Computed values

rVV10 run on orthorhombic Au₂Ag₇InSn₂ [Amm2], neutral tin vacancy defect (next to 6 Ag, 2 In and 4 Sn), supercell size: 36 atoms (remark: doubtful) finished: electronic density of states near the Fermi level (within about 0.4 eV) = 0.249 states/eV per atom